L12 AuPd3
functional: r²SCAN
ΔE_mix vs. Fm-3m Au and Fm-3m Pd: -62.20 meV per atom